First-principles data

With r²SCAN+rVV10, we obtain for SrIn2Cl4 (C2/m) an average Bader volume of Sr of 18.6 Å³, an average Bader volume of In of 29.8 Å³ and an average Bader volume of Cl of 34.3 Å³. Calculations on NiRh2Sb (#139) with DFT-r2SCAN yield an average Bader volume of Rh of 15.5 Å³, an average Bader volume of Ni of 10.9 Å³ and an average Bader volume of Sb of 15.7 Å³. With r²SCAN+rVV10, we obtain for C8H12ClNO2 (#9) an average Bader volume of C of 9.8 Å³, an average Bader volume of H of 4.7 Å³, an average Bader volume of O of 19.4 Å³, an average Bader volume of N of 14.4 Å³ and an average Bader volume of Cl of 35.5 Å³. Calculations on N2H7PO4 (#19) with r²SCAN+rVV10 yield an average Bader volume of P of 2.9 Å³, an average Bader volume of O of 16.9 Å³, an average Bader volume of N of 13.2 Å³ and an average Bader volume of H of 2.2 Å³. With DFT-r2SCAN, we obtain for Rh2TiSc (#123) an average Bader volume of Sc of 10.3 Å³, an average Bader volume of Ti of 9.4 Å³ and an average Bader volume of Rh of 21.6 Å³. With r²SCAN+rVV10, we obtain for Cs8AuI3Br4 (R-3m) an average Bader volume of Cs of 41.5 Å³, an average Bader volume of Au of 55.0 Å³, an average Bader volume of I of 62.3 Å³ and an average Bader volume of Br of 49.2 Å³. Calculations on Ba4Au3Ga (Pmm2) with DFT-r2SCAN yield an average Bader volume of Ba of 31.5 Å³, an average Bader volume of Au of 37.8 Å³ and an average Bader volume of Ga of 34.3 Å³. Calculations on SnAlPd4La2 (#164) with DFT-r2SCAN yield an average Bader volume of La of 21.9 Å³, an average Bader volume of Pd of 23.1 Å³, an average Bader volume of Al of 13.2 Å³ and an average Bader volume of Sn of 22.9 Å³. With r²SCAN+rVV10, we obtain for AuLa6As5 (#12) an average Bader volume of La of 23.3 Å³, an average Bader volume of Au of 35.7 Å³ and an average Bader volume of As of 35.5 Å³. Calculations on FeMgSc2C (#123) with DFT-r2SCAN yield an average Bader volume of Sc of 12.6 Å³, an average Bader volume of Mg of 12.3 Å³, an average Bader volume of Fe of 23.6 Å³ and an average Bader volume of C of 14.7 Å³. Calculations on ScY2Si2 (#127) with DFT-r2SCAN yield an average Bader volume of Y of 17.2 Å³, an average Bader volume of Sc of 18.5 Å³ and an average Bader volume of Si of 29.3 Å³. With DFT-r2SCAN, we obtain for Mn2PuGdAs2O2 (#99) an average Bader volume of Gd of 16.0 Å³, an average Bader volume of Pu of 19.1 Å³, an average Bader volume of Mn of 13.4 Å³, an average Bader volume of As of 27.5 Å³ and an average Bader volume of O of 12.5 Å³. Calculations on ordered Rb0.25K0.5Na0.25Cl (#63) with r²SCAN+rVV10 yield an average Bader volume of Rb of 30.5 Å³, an average Bader volume of K of 21.2 Å³, an average Bader volume of Na of 9.7 Å³ and an average Bader volume of Cl of 40.5 Å³. Calculations on BaK8Te6 (#121) with r²SCAN+rVV10 yield an average Bader volume of K of 23.2 Å³, an average Bader volume of Ba of 34.4 Å³ and an average Bader volume of Te of 58.9 Å³. Calculations on AlZn3Au4Sr2 (#115) with DFT-r2SCAN yield an average Bader volume of Sr of 19.1 Å³, an average Bader volume of Au of 29.2 Å³, an average Bader volume of Zn of 15.6 Å³ and an average Bader volume of Al of 11.0 Å³. With r²SCAN+rVV10, we obtain for Tl2SrCuBr5 (Cmc21) an average Bader volume of Tl of 30.4 Å³, an average Bader volume of Sr of 19.1 Å³, an average Bader volume of Cu of 15.8 Å³ and an average Bader volume of Br of 36.4 Å³. Calculations on AgFeZr4 (#124) with DFT-r2SCAN yield an average Bader volume of Zr of 19.2 Å³, an average Bader volume of Fe of 20.5 Å³ and an average Bader volume of Ag of 23.8 Å³. Calculations on Ca2PdAu6 (P-3m1) with DFT-r2SCAN yield an average Bader volume of Ca of 13.8 Å³, an average Bader volume of Pd of 20.0 Å³ and an average Bader volume of Au of 22.6 Å³. With DFT-r2SCAN, we obtain for ordered W0.875Mo0.125 (#166) an average Bader volume of W of 16.0 Å³ and an average Bader volume of Mo of 14.8 Å³. With DFT-r2SCAN, we obtain for InCo6Ti5 (#65) an average Bader volume of Ti of 9.8 Å³, an average Bader volume of Co of 16.1 Å³ and an average Bader volume of In of 17.1 Å³. Calculations on SnMgLi2Br6 (#146) with r²SCAN+rVV10 yield an average Bader volume of Li of 3.9 Å³, an average Bader volume of Mg of 6.0 Å³, an average Bader volume of Sn of 23.4 Å³ and an average Bader volume of Br of 37.4 Å³. With r²SCAN+rVV10, we obtain for Rb2Sn2NH3 (#14) an average Bader volume of Rb of 31.4 Å³, an average Bader volume of Sn of 48.0 Å³, an average Bader volume of N of 20.1 Å³ and an average Bader volume of H of 4.7 Å³. Calculations on EuLi2GeSeS3 (#8) with DFT-r2SCAN yield an average Bader volume of Li of 3.8 Å³, an average Bader volume of Eu of 21.0 Å³, an average Bader volume of Ge of 12.7 Å³, an average Bader volume of Se of 35.0 Å³ and an average Bader volume of S of 31.4 Å³. With DFT-r2SCAN, we obtain for PdZr4C2 (#63) an average Bader volume of Zr of 14.4 Å³, an average Bader volume of Pd of 26.5 Å³ and an average Bader volume of C of 15.5 Å³.